Simulation summary

According to r²SCAN+rVV10, CoCp(CO)2 adsorbed on bare GaN(10-10) (coverage 1.01 per nm², intact) has a q_ads (Bader, net) of -0.07 e and an adsorption-induced vacuum level shift of -0.81 eV.
At the transition-state theory on HSE06-D3(BJ)//r²SCAN+rVV10 level, the etch step (*N)(*O)2Si(NH2) + HF(g) + H2O(g) → (*N)(*O)2SiF + H2O(g) + NH3(g) (HF replacing NH2, with H2O as the proton's relay) on a-Si2N2O slab carrying 1.7 NH2, 3.4 OH and 3.4 NH per nm² of surface (at the Si that starts bonded to O at 1.63, O at 1.64, N at 1.71 and N at 1.72 Å, whose 1.71 Å bond breaks, 1.18 nm² cell) (remark: r2SCAN+rVV10 missed its lab check on barriers; its edge-sharing tetrahedra may be unusually reactive; one patch of a glass that a learned potential made; one site of one small amorphous model; the surface is metastable, as it has a lower form) shows a log₁₀ of the surface reaction rate constant k (s⁻¹) from the adsorbed state at 25 °C of -2.0, a log₁₀ of the surface reaction rate constant k (s⁻¹) from the adsorbed state at 250 °C of 3.8 and a log₁₀ of the surface reaction rate constant k (s⁻¹) from the adsorbed state at 600 °C of 6.8.
At the binary-encounter-Bethe (BEB) theory on G0W0 levels//ωB97X-D3(BJ) level, gaseous PMe (name: methylphosphorus) (remark: not checked against measurements) shows an electron energy at the ionization cross section maximum of 62 eV.
According to optB88-vdW//rev-vdW-DF2, the reaction Al(CH3CH(CH2)CH3)* → Al* + CH3CH(CH2)CH3* on Al-terminated D023-ZrAl3(110) (remark: the same calculation in rev-vdW-DF2 missed its lab check) has an activation barrier relative to the adsorbed reactant of 0.87 eV.
At the optB88-vdW//rev-vdW-DF2 level, the reaction MoH2Cp2* → MoHCp2* + H* on Si-terminated tetragonal MoSi2(112) precovered with 3.0 (Cp) per nm² (1.65 nm² cell) (remark: the same calculation in rev-vdW-DF2 missed its lab check on clean surfaces' barriers; the search may have missed a lower arrangement of the layer; it binds differently on the clean surface) shows a ΔE_TS relative to the clean surface (gas-phase reference for both) of 0.52 eV.
At the r2SCAN meta-GGA level, substitutional N on the O site complexed with an O monovacancy in wurtzite BeO [P63mc] (in the lowest form on its migration path) (remark: a rival form or path lies close; not checked against measurements) shows a defect relaxation volume in charge state -1 at E_F = E_VBM of 1.1 Å^3 and a relaxation volume in charge state -1 with the Fermi level at the conduction band minimum of -6.8 Å^3.
At the r2SCAN meta-GGA level, one chlorine atom captured by a single vacancy in Ag [Fm-3m] (remark: not checked against measurements) shows a log10 of the vacancy concentration per host atom required to trap 50% of the Cl at 100 °C of -39.7, a log10 of the vacancy concentration per host atom required to trap 50% of the Cl at 400 °C of -22.4 and a log10 of the vacancy concentration per host atom required to trap 50% of the Cl at 800 °C of -14.4.
According to B3LYP-D4/C-PCM, the second intermediate in the aqueous cleavage of the B-O bond of B(OH)2-OSi(OH)3 (a cluster model of borosilicate glass) by H3PO4 (4 further explicit waters, etchant at 1 mol/L, associative path; at this point: adduct) has a B–O distance to the leaving group of 1.606 angstrom.
At the optB88-vdW//rev-vdW-DF2 level, the reaction CoCp(CO)2* → Co(CO)2* + (Cp)* on Co/Si-terminated CoSi(100) precovered with 6.4 Cl per nm² (1.56 nm² cell) (remark: the same calculation in rev-vdW-DF2 missed its lab check on clean surfaces' barriers; the surface itself rearranges; the layer rearranges into a higher form than its reference, and a lower one may exist; DFT didn't follow the whole path) shows an activation barrier relative to the adsorbed reactant of 1.55 eV.
According to RPBE ΔSCF on r²SCAN+rVV10 geometries, a C atom (bonded to H and 2 C, and to Mo of the surface; C-C 1.48 to 1.50 Å, C-surface Mo 2.15 Å) of intact adsorbed Mo(C6H6)2 on adsorbate-free Mo(110) (coverage 0.89 per nm²) (remark: its lab check passed, but had no case like this; partly dissociated, with a bond stretched by over 18%) has a C 1s core-level binding energy relative to E_F (calibrated against one experimental peak) of 283.59 eV.
According to r²SCAN+rVV10, Tb-doped polar orthorhombic HfO2 (Pca2₁) with Tb on 18.8% of cation sites and charge-compensating vacancies on 4.69% of O sites (stress-free, one quasi-random Hf26Tb6O61 cell, single domain, axis 1 the long one and 3 along the polarization as counted from fluorite) (remark: not checked against measurements; the polar phase is strongly distorted) has a d33 of -2.1 pm/V, a d31 of 1.6 pm/V, a d32 of -1.7 pm/V, a d15 of 4.1 pm/V, a d24 of 6.2 pm/V and a clamped-film piezoelectric coefficient d33,f along c of -2.26 pm/V.
At the r2SCAN meta-GGA level, an O atom (neighbours Zn at 1.83 Å (which has 3 O), Ga at 1.86 Å (4 O), Ga at 1.91 Å (4 O); 3.4 Å from the defect) at an O vacancy (charge +2; the missing O was bonded to 2 In and 2 Zn; nearest metals Zn at 1.8 Å, In at 2.3 Å, In at 2.3 Å, Zn at 2.8 Å and Ga at 3.3 Å) in amorphous In-Ga-Zn oxide (In:Ga:Zn = 1:1:2) (remark: not checked against measurements; a learned potential made the glass; without the cell's charged background, about 0.2 eV higher per unit of positive charge; with the core hole its sign may differ) shows an initial-state O 1s core-level binding energy shift relative to the O average in the defect-free film of 0.39 eV and an O 1s binding energy shift in the initial-state approximation, relative to the same atom without the defect of 1.05 eV.
According to HSE06 hybrid DFT, substitutional N on the O site complexed with substitutional N on the O site in anatase TiO2 [I41/amd] (charge -1, spin 1/2, about C1 symmetry, nucleus: O with 3 Ti at 1.92 to 2.00 Å, 2.75 Å from the atom with the most spin) (remark: this charge is never the stable one) has a PAW-sphere p spin population of the atom of 0.029 electrons.
At the r²SCAN with semicore states level, an O atom (bonded to 4 Zn at 1.88 to 2.02 Å) (the higher in coupling of 2 such) in indium zinc oxide (amorphous, 1 In per 5 Zn) (defect-free, quenched sample 6) (remark: such values missed their lab check; a learned potential made the glass) shows an electric quadrupole coupling constant C_Q of the O-17 nucleus of 1.37 MHz.
According to r²SCAN on r²SCAN+rVV10 geometries, the reaction Ge-S + HBr → Ge-Br + H-S of one molecule with one Ge-S bond in GeS2 in the amorphous state (at one 2.27 Å bond picked as typical, with the attacked Ge bonded to 4 S, and the leaving S to 2 Ge at an angle of 82° to the bond) (remark: the same calculation in r2SCAN+rVV10 missed its lab check on reaction energies; a learned potential made the glass) has a net reaction energy E_rxn (reference: molecule in vacuum and empty glass matrix, negative values favorable) of 0.13 eV.
At the ωB97X-D3(BJ) level, the transition state of the gas-phase ligand exchange Co(Me-amd)2 + BH3 → CoH(Me-amd) + BH2N(C(CH3)(NCH3))(CH3) (quartet path, step 2 of 2; Me-amd: N,N'-dimethylacetamidinate) shows a r_Co–N (bond cleaved in the reaction) of 2.10 angstrom, a cobalt-nitrogen bond order from Mayer analysis for the bond that the reaction breaks of 0.36, a r_B–H (bond cleaved in the reaction) of 3.40 angstrom, a boron-hydrogen bond order from Mayer analysis for the bond that the reaction breaks of 0.00, a d(Co–H) for the bond formed by the reaction of 1.61 angstrom and a Mayer bond order of the Co–H bond formed in the reaction of 0.94.